HSE06 + SOC gives electrons in Ge2TeSe [R3m] a Seebeck coefficient at 900 K (doping 1e+18 per cm³) of -113 μV/K, a Seebeck coefficient at 900 K (doping 1e+19 per cm³) of -202 μV/K, a Seebeck coefficient at 900 K (doping 1e+20 per cm³) of -225 μV/K and a Seebeck coefficient at 900 K (doping 1e+21 per cm³) of -89 μV/K. hybrid DFT (HSE06) predicts that the O 1s level in cubic perovskite PZO has a binding energy from the valence band top of 526.09 eV.